compound  symmetry  method  DOS(EF) (with SOC) [per eV per atom]
Li₂YbPuF₈  I-4, No. 82  r2SCAN  0.91